Computed values

SrMg5P4 (space group P-3m1) was studied in PBEsol, where its volume equals 21.0 A^3/atom.
Within PET-MAD-S 1.6 (machine-learned potential), Ba2PbTe3 (space group #164) (-1% isotropic strain within the (0001) plane) is found to have a volume of 40.1 A^3/atom.